Calculated properties

Within CHGNet 0.3.0 (machine-learned potential), SrAlO3 (space group Pm-3m) is found to have a lowest zone-centre optic mode frequency (negative when imaginary) of 154.4 cm-1.